Calculated properties

At the PBEsol level, the (100) surface of Co5Cu2 (space group Immm) (6.2 Å film) shows a magnetic moment per atom of 1.26 Bohr magnetons per atom.
According to WC, the (110) surface of Mn2NiAl3 (space group P4/mmm) (5.9 Å film) has a magnetic moment per atom of 1.06 Bohr magnetons per atom.